Calculated properties

electron-attachment-induced cleavage of vapor-phase TaCl4(OSiH3) into neutral TaCl3(OSiH3) and the atomic chlorine anion by CCSD(T)//ωB97X-D3(BJ) (remark: not checked against measurements) => reaction threshold energy from thermochemistry at 0 K 0.33 eV
dissociation of adsorbed HCOOH into adsorbed COOH and H on the Ir(111) surface precovered with 1.9 MeCp ligands per nm², in-plane cell area 1.61 nm² by r²SCAN+rVV10//rev-vdW-DF2 (remark: the same calculation in rev-vdW-DF2 missed its lab check on clean surfaces' barriers; any barrier to entering the layer is left out) => apparent activation energy relative to the gas-phase reactant -0.50 eV
corundum (Al2O3), Ge_Al-F_O associate, charge -1, spin 1/2, about C1 symmetry, nucleus: Al with 6 O at 1.87 to 2.03 Å, 3.03 Å from the atom with the most spin by DD-PBE0 on HSE06 geometries (remark: this charge is never the stable one; the isotropic part lacks core polarization) => isotropic ²⁷Al HFCC 14.8 MHz, axial part b of the aluminum-27 hyperfine interaction (A∥ = A_iso + 2b) 3.50 MHz
HfZrO4 [Pc], Al on Hf's site, net spin 2 μB at charge +1 and 1 μB at charge 0 by DD-r²SCAN (remark: the same atoms are lower as another defect; the host also self-traps holes; such values missed their lab check) => vertical absorption energy for exciting a valence band electron to the defect at charge +1 2.50 eV
reaction HI* → H* + I* on Ru(0001) precovered with 3.1 Me-amd per nm², 1.59 nm² cell, Me-amd: N,N'-dimethylacetamidinate by r²SCAN+rVV10//rev-vdW-DF2 (remark: the same calculation in rev-vdW-DF2 missed its lab check on clean surfaces' barriers; the saddle is mainly another motion than the bond's breaking) => intrinsic activation energy of the surface step, from the adsorbed reactant 0.07 eV, activation barrier for the back reaction starting from separately adsorbed products 2.74 eV
transition state of the gas-phase protolysis Cu(dmap)2 + CH3OH → Cu(CH3O)(dmap) + Hdmap, doublet path; Hdmap: 1-dimethylamino-2-propanol, dmap: 1-dimethylamino-2-propoxide by ωB97X-D3(BJ) => distance between the H and O atoms of the bond being made 1.11 Å, BO_Mayer(H–O) of the forming bond 0.64
OH-terminated α-cristobalite SiO2(101) with 4.9 single Si-OH groups per nm², band of the antisymmetric Si-O stretch of O bonded to La and two Si (one mode per cell) at the reacting site after the step La-O-H* + Hf(NMe2)4 → La-O-Hf(NMe2)3* + HNMe2 (earlier: LaCp3 binds at O-H and loses Cp as CpH, then H2O replaces the grafted group's Cp with OH, releasing CpH (twice)), in-plane cell area of 1.6 nm² by GGA-PBEsol (remark: such values missed their lab check in r2SCAN+rVV10; another conformer than in r2SCAN+rVV10; other bonds also changed, which the equation doesn't show; the product may have lower forms) => harmonic normal-mode frequency 1037 cm-1
monoclinic ZrO2 [P21/c], F on O's site next to Y on Zr's site, charge -1, spin 1/2, on the O site with 3 Zr at a mean 2.09 Å, about C1 symmetry, nucleus: Zr with 7 O at 2.08 to 2.26 Å, 3.24 Å from the atom with the most spin by HSE (remark: hardly checked against measurements for such a metal; the orbital term is left out, and may be large; the isotropic part lacks core polarization) => Zr-91 spin-dipolar hyperfine constant A_dip (A∥ = A_iso + 2A_dip) -6.61 MHz
Cl/Si(100)-(2×1) (two Cl per dimer, one on each atom), recoil ejection of SiCl from the surface, kick 25° from the outward normal at a random open azimuth to SiCl as a whole, 3 Si-Si bonds to the surface, Si 1.94 Å below the highest atom, 1.18 nm² cell at 0 K, one trajectory at 9.442 eV recoil by r²SCAN molecular dynamics => change in potential energy ΔU at t = 145.93 fs 7.11 eV, change in potential energy ΔU at t = 179.79 fs 7.11 eV, change in potential energy ΔU at t = 214.77 fs 7.52 eV, change in potential energy ΔU at t = 253.08 fs 6.85 eV, change in potential energy ΔU at t = 292.35 fs 7.59 eV
first intermediate in the aqueous cleavage of the Ge-N bond of GeF3-NH2 (a cluster model of the oxidised surface of a nitride of Ge) by F⁻, 3 further explicit waters, etchant at 1 mol/L, associative path; at this point: adduct by B3LYP-D4/C-PCM => Ge–N distance to the leaving group 1.810 Å, internuclear separation R(Ge–O) of the new bond 1.931 Å, bond angle between the newly attached and departing groups 92 deg
orthorhombic Hf0.5Zr0.5O2(100) on amorphous SiO2, O vacancy (charge -2; 0.4 Å into the orthorhombic Hf0.5Zr0.5O2 from the interface; nearest its centre are Si at 1.0 Å, Zr at 2.1 Å and Hf at 2.2 Å) in a stack by PBEsol on HSE06 geometries (remark: atoms' shifts narrowly missed their lab check; one small model of the interface; the alloy is an ordered stand-in) => defect-induced initial-state O 1s binding-energy shift for one atom 2.5 Å from the defect center (higher-valued of 2 site types at that distance) -0.42 eV, defect-induced initial-state O 1s CLS of a single atom at 2.8 Å from the centre of the defect -2.00 eV, initial-state ΔBE(O 1s) due to the defect (single atom, lower ΔBE of 2 site types 3.1 Å from defect center) -0.55 eV, defect-induced initial-state O 1s binding-energy shift for one atom 3.1 Å from the defect center (higher-valued of 2 site types at that distance) -0.43 eV, defect-induced initial-state O 1s binding-energy shift averaged over 2 atoms 3.3 Å from the defect center -0.55 eV, defect-induced initial-state O 1s CLS of a single atom at 3.4 Å from the centre of the defect -0.50 eV
acid hydrolysis of the Ta–O bond in the Ta2O5 cluster model TaO(OH)2-OTaO(OH)2 by aqueous H3O⁺, 3 additional explicit water molecules, 1 M etchant, hydrolysis by ωB97M-V/SMD//B3LYP-D4 (remark: this method missed its lab check; includes the metal's uptake of water; the metal may hold too few waters; forms with a further bridge, which can be much lower, were left out) => reactant complex (RC) electronic energy relative to infinitely separated reactants -175.8 kJ mol⁻¹, relative electronic energy of the Ta–O cleavage transition state (separated reactants as zero) -108.1 kJ mol⁻¹, E_elec(PC) rel. to isolated reactants -119.4 kJ mol⁻¹
interstitial H near the interface of amorphous SiO2 on monolayer MoS2, 0.4 Å into the monolayer MoS2 from interface 1, bonded to 1 O at charge +1, bonded to 1 H at charge -1, Fermi level at the VBM of monolayer MoS2, against H2 molecules by HSE06+D3(BJ) (remark: one site in one model; includes a wider rearrangement of the stack; its depth differs with its charge; not checked against measurements) => ΔEf, charge state +1 -0.32 eV
short-circuited Ru(0001)/HfO2(111)/Ru(0001) capacitor with a polar Pca2_1 film, 8 cation layers, hexagonal close-packed Ru strained into lattice match with the film, sharp-interface monodomain model, P relative to Fm-3m fluorite by TASK on r²SCAN+rVV10 geometries (remark: not checked against measurements) => electric field in the film perpendicular to the interfaces (positive in the polarisation direction) 1.3 MV/cm
bixbyite In2O3 [Ia-3, cubic], F_i-Zr_In associate, charge +1, spin 1/2, on the In site with 6 O at a mean 2.19 Å, about C1 symmetry, nucleus: F with 1 Zr at 2.09 Å, 1 In at 2.17 Å and 1 O at 2.23 Å, part of the defect, 2.23 Å from the atom with the most spin by r²SCAN on HSE06 geometries (remark: a lower, rearranged state exists) => atomic spin population (Voronoi partitioning) 0.076 electrons
C on O's site with added H near the interface of amorphous HfO2 on amorphous InGa3Zn2O8, 0.1 Å into the amorphous HfO2 from interface 1 by HSE (remark: one site in one model; its depth differs with its charge) => total spin magnetisation in charge state +5 0.00 μ_B